Computed values

Crystal	Symmetry	Case	Method	Result
MgCa₂GeN	P4/mmm, #123	-	r2SCAN+SOC	near-Fermi-level density of states (DOS, window half-width ≈ 0.2 eV) 0.410 states/eV per atom
Re3S4Se2	P3m1	-	rev-vdW-DF2	near-Fermi-level density of states (DOS, window half-width ≈ 0.2 eV) 0.982 states/eV per atom
Ti₂Al₃Ta₂	R-3m, #166	-	HISS	near-Fermi-level density of states (DOS, window half-width ≈ 0.2 eV) 0.628 states/eV per atom; elastic stiffness coefficient c11 221.5 GPa; elastic stiffness coefficient c12 119.5 GPa; elastic stiffness coefficient c13 82.26 GPa; elastic stiffness coefficient c33 277.9 GPa; elastic stiffness coefficient c44 47.37 GPa
Sn₂Ga₄Ba₃	C2/m, #12	-	DFT-r2SCAN	near-Fermi-level density of states (DOS, window half-width ≈ 0.2 eV) 0.377 states/eV per atom
AlNi₂AgTe₄	I-42m, #121	-	r2SCAN+rVV10	near-Fermi-level density of states (DOS, window half-width ≈ 0.2 eV) 0.650 states/eV per atom
rock-salt NbC	-	(110) in-plane biaxial strain of +1.6%	DFT-HSE06	near-Fermi-level density of states (DOS, window half-width ≈ 0.2 eV) 0.300 states/eV per atom; mean Fermi velocity ⟨v_F⟩ 9.890 10⁵ m/s
CuAgWNb	Pmm2, #25	-	WC	near-Fermi-level density of states (DOS, window half-width ≈ 0.2 eV) 0.711 states/eV per atom; mean Fermi velocity ⟨v_F⟩ 4.168 10⁵ m/s
Al₂CuIr	Cmme, #67	at a pressure of 6 GPa	r2SCAN+SOC	near-Fermi-level density of states (DOS, window half-width ≈ 0.2 eV) 0.074 states/eV per atom
NiSc	Pm-3m, #221	-	DFT-PBEsol	near-Fermi-level density of states (DOS, window half-width ≈ 0.2 eV) 0.668 states/eV per atom; mean Fermi velocity ⟨v_F⟩ 5.857 10⁵ m/s
NbS₂	R-3m, #166	-	HSE06+D3(BJ)	near-Fermi-level density of states (DOS, window half-width ≈ 0.2 eV) 0.463 states/eV per atom; mean Fermi velocity ⟨v_F⟩ 5.550 10⁵ m/s; modulus of rigidity (Hill average) 30.46 GPa; Young's modulus (Voigt–Reuss–Hill average) 77.93 GPa; elastic stiffness coefficient c11 178.2 GPa; elastic stiffness coefficient c12 43.59 GPa
ordered Mo₀.₅W₀.₅Ir₂Al	P4/mmm, #123	using the MoWIr₄Ga₂ cell parameters	TM	near-Fermi-level density of states (DOS, window half-width ≈ 0.2 eV) 0.314 states/eV per atom
gamma-AlTi	P4/mmm, #123	-	GW (G0W0@PBEsol)	near-Fermi-level density of states (DOS, window half-width ≈ 0.2 eV) 0.857 states/eV per atom; mean Fermi velocity ⟨v_F⟩ 3.975 10⁵ m/s